| Compound | System | Functional | Average distance from the dopant site to its 12 nearest neighbors [angstrom] | Relative change in volume per atom [%] |
|---|---|---|---|---|
| alpha-magnesium | substitutional Ag dopant (AgMg), 1-in-36 replacement | DFT-PBEsol | 3.092 | -1.573 |